First-principles data

When N on O's site next to N on O's site in monoclinic ZrO2 [P21/c] (charge -1, spin 1/2, on the O site with 4 Zr at a mean 2.21 Å and the O site with 4 Zr at a mean 2.21 Å, about Ci symmetry, nucleus: O with 4 Zr at 2.15 to 2.30 Å, 2.79 Å from the atom with the most spin, mean of 2 alike) is calculated with PBEsol on HSE06 geometries (remark: this charge is never the stable one), the a_iso(¹⁷O) is -2.45 MHz, the ¹⁷O anisotropic HFCC A_aniso (A∥ = A_iso + 2A_aniso) is -2.77 MHz and the Voronoi atomic spin population ρ is 0.018 electrons.
When As_{Ge}–V_{O} in rutile GeO₂ (charge 0, spin 1/2, about Cs symmetry, nucleus: O with 2 Ge at 1.82 to 1.86 Å and 1 As at 1.99 Å, 4.59 Å from the atom with the most spin) is calculated with DD-PBE0 on HSE06 geometries (remark: this charge is never the stable one), the a_iso(¹⁷O) is -36.7 MHz, the ¹⁷O anisotropic HFCC A_aniso (A∥ = A_iso + 2A_aniso) is -6.75 MHz, the ¹⁷O quadrupole coupling constant is 7.22 MHz and the Voronoi atomic spin population ρ is 0.040 electrons.
We ran HSE06 on S_{O}–V_{Si} in α-quartz SiO₂ (charge -1, spin 1/2, about C1 symmetry, nucleus: O with 1 Si at 1.58 Å, 2.22 Å from the atom with the most spin) (remark: this charge is never the stable one) and found that its a_iso(¹⁷O) is -137 MHz, its ¹⁷O anisotropic HFCC A_aniso (A∥ = A_iso + 2A_aniso) is -46.0 MHz, its ¹⁷O quadrupole coupling constant is -5.12 MHz, its EFG asymmetry parameter η is 0.79, its Voronoi atomic spin population ρ is 0.287 electrons and its net s-electron spin within the atom's projector augmented-wave sphere is 0.018 electrons.
We ran DD-PBE0 on HSE06 geometries on the point defect Y_{Zr} in HfZrO₄ [#7] (polar orthorhombic phase, Hf and Zr in alternate (001) planes, charge +1, spin 1, about C1 symmetry, nucleus: O with 2 Hf at 2.06 to 2.34 Å, 1 Zr at 2.18 Å and 1 O at 2.34 Å, 2.93 Å from the atom with the most spin) (remark: a lower, rearranged state exists) and found that its a_iso(¹⁷O) is -20.2 MHz, its ¹⁷O anisotropic HFCC A_aniso (A∥ = A_iso + 2A_aniso) is -25.9 MHz, its ¹⁷O quadrupole coupling constant is -5.14 MHz and its Voronoi atomic spin population ρ is 0.338 electrons.
We ran DD-PBE0 on HSE06 geometries on the point defect Mn_{Ti} in anatase (TiO₂) (charge -1, spin 2, about D2d symmetry, nucleus: O with 1 Mn at 1.90 Å and 2 Ti at 1.95 Å, 1.9 Å from the atom with the most spin, mean of 2 alike) and found that its a_iso(¹⁷O) is -0.52 MHz, its ¹⁷O anisotropic HFCC A_aniso (A∥ = A_iso + 2A_aniso) is 2.10 MHz, its ¹⁷O quadrupole coupling constant is 2.62 MHz and its Voronoi atomic spin population ρ is 0.002 electrons.
When Zr on Hf's site next to interstitial N in monoclinic HfO2 [P21/c] (charge 0, spin 1/2, about C1 symmetry, nucleus: O with 1 Zr at 2.05 Å and 2 Hf at 2.06 to 2.10 Å, 3.67 Å from the atom with the most spin) is calculated with HSE06 (remark: this charge is never the stable one), the a_iso(¹⁷O) is -2.45 MHz, the ¹⁷O anisotropic HFCC A_aniso (A∥ = A_iso + 2A_aniso) is -1.59 MHz, the ¹⁷O quadrupole coupling constant is -0.95 MHz, the EFG asymmetry parameter η is 0.61, the Voronoi atomic spin population ρ is 0.008 electrons and the PAW-sphere p spin population of the atom is 0.007 electrons.
We ran r2SCAN on HSE06 geometries on Ca_{Al}–Zr_{Al} in corundum (Al₂O₃) (charge -1, spin 1/2, about C3 symmetry, nucleus: O with 3 Al at 1.82 to 1.97 Å and 1 Zr at 2.08 Å, 2.08 Å from the atom with the most spin, mean of 3 alike) (remark: in a test radical the isotropic part was over 25% off the all-electron value) and found that its a_iso(¹⁷O) is -1.73 MHz and its ¹⁷O anisotropic HFCC A_aniso (A∥ = A_iso + 2A_aniso) is -2.87 MHz.
We ran PBEsol on HSE06 geometries on C_{O}–Ti_{Ga} in beta-Ga₂O₃ [#12] (charge 0, spin 1/2, on the Ga site with 6 O at a mean 2.00 Å and the O site with 3 Ga at a mean 1.87 Å, about Cs symmetry, nucleus: O with 3 Ga at 1.87 to 2.08 Å and 1 Ti at 2.14 Å, 2.86 Å from the atom with the most spin, mean of 2 alike) (remark: this charge is never the stable one) and found that its a_iso(¹⁷O) is -3.28 MHz, its ¹⁷O anisotropic HFCC A_aniso (A∥ = A_iso + 2A_aniso) is -1.86 MHz, its ¹⁷O quadrupole coupling constant is -2.54 MHz and its Voronoi atomic spin population ρ is 0.011 electrons.
When the point defect C_{O} in tetragonal rutile SnO₂ (charge +3, spin 1/2, about C1 symmetry, nucleus: O with 1 C at 1.37 Å and 2 Sn at 2.12 to 2.17 Å, 1.37 Å from the atom with the most spin) is calculated with PBEsol on HSE06 geometries (remark: this charge is never the stable one; a lower, rearranged state exists), the a_iso(¹⁷O) is -8.34 MHz, the ¹⁷O anisotropic HFCC A_aniso (A∥ = A_iso + 2A_aniso) is -26.6 MHz, the ¹⁷O quadrupole coupling constant is -6.45 MHz and the Voronoi atomic spin population ρ is 0.154 electrons.
When N_{O}–N_{O} in zircon-type ZrSiO₄ (charge +1, spin 1/2, about C1 symmetry, nucleus: O with 1 Si at 1.62 Å and 2 Zr at 2.09 to 2.42 Å, 2.64 Å from the atom with the most spin) is calculated with DD-PBE0 on HSE06 geometries (remark: a lower, rearranged state exists), the a_iso(¹⁷O) is 0.73 MHz, the ¹⁷O anisotropic HFCC A_aniso (A∥ = A_iso + 2A_aniso) is -4.80 MHz, the ¹⁷O quadrupole coupling constant is -3.09 MHz and the Voronoi atomic spin population ρ is 0.026 electrons.
We ran HSE06 on Cu_{Zn}–Sn_{Zn} in B4 ZnO (charge +2, spin 1/2, about C1 symmetry, nucleus: O with 1 Cu at 1.90 Å and 3 Zn at 1.97 to 2.00 Å, 1.9 Å from the atom with the most spin) and found that its a_iso(¹⁷O) is -9.27 MHz, its ¹⁷O anisotropic HFCC A_aniso (A∥ = A_iso + 2A_aniso) is -9.75 MHz, its ¹⁷O quadrupole coupling constant is -0.96 MHz, its EFG asymmetry parameter η is 0.61, its Voronoi atomic spin population ρ is 0.052 electrons and its net s-electron spin within the atom's projector augmented-wave sphere is 0.001 electrons.
We ran DD-PBE0 on HSE06 geometries on N_{O}–Ti_{Hf} in zircon-type HfSiO₄ (charge 0, spin 1/2, about Cs symmetry, nucleus: O with 1 Si at 1.62 Å and 2 Hf at 2.11 to 2.26 Å, 2.84 Å from the atom with the most spin, mean of 2 alike) and found that its a_iso(¹⁷O) is -1.87 MHz, its ¹⁷O anisotropic HFCC A_aniso (A∥ = A_iso + 2A_aniso) is -2.36 MHz and its Voronoi atomic spin population ρ is 0.011 electrons.
We ran r2SCAN on HSE06 geometries on Na_{Mg}–Na_{Mg} in B1 MgO (charge -1, spin 1/2, about C2v symmetry, nucleus: O with 4 Mg at 2.00 to 2.07 Å and 2 Na at 2.21 Å, 3.37 Å from the atom with the most spin) (remark: HSE06, which gave the structure, may spread the hole too far; in a test radical the isotropic part was over 25% off the all-electron value) and found that its a_iso(¹⁷O) is -6.74 MHz and its ¹⁷O anisotropic HFCC A_aniso (A∥ = A_iso + 2A_aniso) is -10.2 MHz.